First-principles data

DFT (r2SCAN) gives RbK2PtO2 in Pnnm a ΔE_f of -1.10 eV/atom. DFT (r2SCAN) gives LaPt2Zn3 in No. 191 a ΔE_f of -0.78 eV/atom. DFT (r2SCAN) predicts that La2PdAl4Ge2 in No. 139 has a ΔE_f of -0.73 eV/atom. DFT (r2SCAN) gives Ag5Au2Zn in No. 55 a ΔE_f of -0.08 eV/atom. r²SCAN+rVV10 gives TlAg2ZrBr8 in P2/m a ΔE_f of -0.94 eV/atom. DFT (r2SCAN) predicts that Ta4GaSiC2 in No. 187 has a ΔE_f of -0.57 eV/atom. DFT (r2SCAN) predicts that WMo2 in No. 69 has a ΔE_f of 0.00 eV/atom. r²SCAN+rVV10 predicts that LiHgNpCl6 in No. 149 has a ΔE_f of -1.79 eV/atom. r²SCAN+rVV10 predicts that C12H44Cl6N6O4 in P-1 has a ΔE_f of -0.47 eV/atom. r²SCAN+rVV10 gives TiICl3 in No. 11 a ΔE_f of -1.61 eV/atom. DFT (r2SCAN) predicts that CuCrO4 (cupric chromate) in No. 15 has a ΔE_f of -1.40 eV/atom. r²SCAN+rVV10 gives Y4SiTe3 in P2/c a ΔE_f of -1.50 eV/atom.